DFT results

According to r²SCAN, CuIn4AlTe8 [P-42m, no. 111] (remark: without LO-TO splitting) has a highest zone-center phonon of 311 cm-1.
At the vdW-DF2 level, CsRbLi4BiSb [Pmm2] (at 2 GPa) (remark: without LO-TO splitting) shows a highest zone-center phonon of 394 cm-1.
According to GGA-PBEsol, Ti6Al3C2N [Cm, no. 8] (remark: without LO-TO splitting) has a highest zone-center phonon of 697 cm-1.
According to PET-OMAD-S (machine-learned potential), Cd3ZnS2Te2 [R3m, no. 160] (remark: without LO-TO splitting) has a highest zone-center phonon of 302 cm-1.